Computed values

An O atom (bonded to 4 In at 2.16 to 2.44 Å) in amorphous In2O3 (a-In2O3) (non-defective cell, melt-quench realization 3) was studied in r²SCAN with semicore states (remark: such values missed their lab check; a learned potential made the glass), where its ¹⁷O quadrupole coupling C_Q (eQV_zz/h) equals 2.87 MHz. Within DFT (r2SCAN), oxygen vacancy in amorphous In–Ga–Zn–O (In:Ga:Zn = 1:4:1) (mean for O sites with a first coordination shell of 1 In, 2 Ga and 1 Zn) (remark: a learned potential made the glass; not checked against measurements) is found to have a relative site energy versus the average O site (q = +2) of 0.20 eV. S at a substitutional site next to Ge at a substitutional site in diamond cubic elemental silicon (charge +2, atom: Si with 3 Si at 2.36 Å and 1 S at 2.40 Å, 2.4 Å from the defect) was studied in r²SCAN ΔSCF (remark: such values missed their lab check; one k-point can split like atoms by about 0.3 eV; the frozen core may make Si's shifts 10 to 20% too large), where its initial-state contribution to the Si 2p core-level shift relative to the perfect crystal equals 1.58 eV. S at the Σ9 (221)[1-10] symmetric tilt grain boundary in fcc Ir (most stable interstitial site, one solute atom per 0.89 nm²) was studied in DFT (r2SCAN) (remark: this method missed its lab check), where its dopant or impurity segregation energy, bulk Ir substitutional site as zero (negative if trapped) equals -1.41 eV.